180°-rotated stack of monolayer PtS$_2$ on monolayer GaS sliding from AbbA BaC registry to AbbA CbA registry, bottom-up stacking notation, uppercase anions, strained into a commensurate 1×1 cell by optB86b-vdW (remark: not checked against measurements) => peak interlayer shear stress (out of AbbA CbA stacking) 464 MPa